Calculated properties

Compound; Symmetry; Case; Functional; Remark; Result
B2 NiAl; Pm-3m; -0.8% uniaxial strain along [001]; PBEsol; -; "DOS near EF (about ±0.2 eV) 0.410 states/eV per atom; ⟨vF⟩ 7.422 10⁵ m/s; strain energy per atom 0.226 meV per atom; uniaxial stress (+ tensile, − compressive) -0.819 GPa"
C15 Co2Nb; No. 227; +2% biaxial strain parallel to (001); PBE; -; "DOS near EF (about ±0.2 eV) 1.700 states/eV per atom; strain energy per atom 10.82 meV per atom; mean in-plane stress σ∥ (positive = tensile) 6.832 GPa"
NaLaTa2O6; P4/mmm; -1% biaxial strain in the (110) plane; PBE; -; DOS near EF (about ±0.2 eV) 0.252 states/eV per atom
Ti2NbN3; Immm; +2.25% biaxial strain in the (001) plane, other dimensions held; PBEsol; -; "DOS near EF (about ±0.2 eV) 0.432 states/eV per atom; strain energy per atom 19.94 meV per atom; mean in-plane stress σ∥ (positive = tensile) 14.84 GPa"
IrNbPtW; No. 25; -; rSCAN; -; "DOS near EF (about ±0.2 eV) 0.662 states/eV per atom; ⟨vF⟩ 4.563 10⁵ m/s"
AlCNbTi; No. 187; under uniaxial strain of +1% in the [0001] direction; PBE; -; DOS near EF (about ±0.2 eV) 0.339 states/eV per atom
MoN2Ta; No. 164; in the VMoN2 lattice; PBEsol; -; "DOS near EF (about ±0.2 eV) 0.333 states/eV per atom; ⟨vF⟩ 6.972 10⁵ m/s"
FeGeRh; No. 189; -; LAK; -; "DOS near EF (about ±0.2 eV) 0.490 states/eV per atom; spin polarization ratio near the Fermi energy -64.76 %; maximum local spin moment 3.133 μ_B"
silver gallium oxide (AgGaO2); No. 156; -; PBE+D3(BJ); doubtful; DOS near EF (about ±0.2 eV) 0.140 states/eV per atom
PrBC; I4mm; -; PBEsol; -; "DOS near EF (about ±0.2 eV) 2.520 states/eV per atom; ⟨vF⟩ 0.795 10⁵ m/s; spin polarization ratio near the Fermi energy 86.82 %; maximum local spin moment 1.572 μ_B"
CHfNTa; No. 160; -; SCAN; -; "DOS near EF (about ±0.2 eV) 0.287 states/eV per atom; ⟨vF⟩ 7.812 10⁵ m/s"
NbS4Sn; No. 187; -; rVV10; -; DOS near EF (about ±0.2 eV) 0.601 states/eV per atom
FH2In; No. 123; -; WC; -; DOS near EF (about ±0.2 eV) 0.068 states/eV per atom
rock-salt tantalum monocarbide; No. 225; -; r2SCAN; -; "DOS near EF (about ±0.2 eV) 0.304 states/eV per atom; ⟨vF⟩ 9.958 10⁵ m/s"
titanium diselenide (TiSe2); No. 194; under an applied pressure of 2 GPa; LDA; doubtful; DOS near EF (about ±0.2 eV) 0.358 states/eV per atom
MoN2Zr; No. 164; -; r²SCAN+rVV10; -; "DOS near EF (about ±0.2 eV) 0.305 states/eV per atom; ⟨vF⟩ 3.673 10⁵ m/s"
FePtCo; P3m1; -; PBE; -; "DOS near EF (about ±0.2 eV) 1.153 states/eV per atom; ⟨vF⟩ 2.719 10⁵ m/s; spin polarization ratio near the Fermi energy -68.03 %; maximum local spin moment 2.800 μ_B; intraband plasma frequency ωp (isotropic average) 5.837 eV; bare in-plane plasma frequency ωp,ab 6.198 eV"
CNa6S; No. 187; -; LDA; -; DOS near EF (about ±0.2 eV) 0.184 states/eV per atom
IrAsI; -; sheet; LDA; -; DOS near EF (about ±0.2 eV) 0.822 states/eV per atom
KO2SSb; No. 99; -; PBE; doubtful; DOS near EF (about ±0.2 eV) 0.295 states/eV per atom
Ta2WMo2; C2/m; -; PBE; -; DOS near EF (about ±0.2 eV) 0.499 states/eV per atom
LuGa3; Pm-3m; -; rev-vdW-DF2; -; "DOS near EF (about ±0.2 eV) 0.375 states/eV per atom; ⟨vF⟩ 8.093 10⁵ m/s; shear modulus (VRH average) 38.46 GPa; aggregate Young's modulus Y (VRH) 97.37 GPa; second-order elastic constant C11 118.7 GPa; second-order elastic constant C12 44.65 GPa"
La2O6TiV; No. 123; -; PBE; -; "DOS near EF (about ±0.2 eV) 0.467 states/eV per atom; spin polarization ratio near the Fermi energy 25.22 %; maximum local spin moment 1.226 μ_B"
C2TaZr; No. 123; -1.6% biaxial strain parallel to (001); PBE; -; "DOS near EF (about ±0.2 eV) 0.281 states/eV per atom; ⟨vF⟩ 7.529 10⁵ m/s; strain energy per atom 13.78 meV per atom; mean in-plane stress σ∥ (positive = tensile) -11.35 GPa"